Computed values

We ran r2SCAN+rVV10 on a shorted capacitor of wurtzite Al0.67Sc0.33N (0001) between Al(111) electrodes (8 cation planes thick, ordered alloy with zigzag chains of the rarer cation, fcc Al strained to fit the film, abrupt single-domain model, polarized from bottom to top, with one N vacancy in the layer of cation plane 5 from the bottom, one per 55 Å², neutral cell) (remark: not checked against measurements; an electrode reconstructed) and found that its vacancy creation energy referred to N₂ at 0 K, with no correction is 4.98 eV, its electrons transferred from defect to bottom-electrode atoms (Bader) is 0.24 and its electrons transferred from defect to top-electrode atoms (Bader) is 0.10.